Within Boltzmann equation in r²SCAN, tetragonal Cu1 Ga1 Te4 Zn2 (space group I4̄2m, No. 121) is found to have an off-diagonal share of the lattice thermal conductivity at 300 K from r2SCAN Boltzmann transport of 1.07 %, a ratio of κ_L in the most conductive direction to that in the least conductive at 300 K (Boltzmann transport, r²SCAN) of 1.01, a smallest principal value of the lattice thermal conductivity tensor at 300 K from the Boltzmann transport equation with r²SCAN of 12.13 W/(m·K), an average relative linewidth ⟨Γ/ω⟩ at 300 K from the r2SCAN phonon Boltzmann equation of 1.00 % and a lattice thermal conductivity (κ_xx + κ_yy + κ_zz)/3 at 300 K (r2SCAN, BTE) of 12.22 W/(m·K).
Within r²SCAN+rVV10, tetragonal Ho2 Sb4 Zn1 (space group P4̄m2, No. 115) is found to have a K_0 of 68 GPa.
Within r²SCAN+rVV10, ErAgTe2 (space group P3m1) is found to have a modulus of rigidity (G) of 13 GPa and a Young's modulus of 36 GPa.
cubic C3 Y2 (space group I4̄3d, No. 220) was studied in r²SCAN, where its RMS Fermi velocity v_F,rms equals 1.93 10⁵ m/s, its plasma energy along the a direction equals 1.35 eV, its plasma frequency for light polarized along b equals 1.35 eV and its ω_p,c equals 1.35 eV.
Within r²SCAN+D4, monoclinic Li2 O11 V4 (space group C2/m, No. 12) is found to have a calculated direct gap E_g^dir of 1.83 eV.
Within HSE06, pyrochlore Bi₂Sn₂O₇ is found to have a calculated electronic band gap of 3.83 eV. As measured, Bi2Sn2O7 (phase not stated) has an optical gap of 2.79 eV (powder, direct-transition Tauc plot, UV-vis diffuse reflectance).
a tetragonal Sb1 Te3(001) slab (space group P4/mmm, No. 123) was studied in r²SCAN+rVV10, where its E_surf equals 0.26 J/m2.
Within Boltzmann equation in r²SCAN+U, triclinic CuWO₄ is found to have a κ_C/(κ_P + κ_C) at T = 300 K (r2SCAN+U phonon BTE) of 4.67 % and an average phonon linewidth-to-frequency ratio at 300 K from the Boltzmann transport equation with r2SCAN+U of 1.73 %.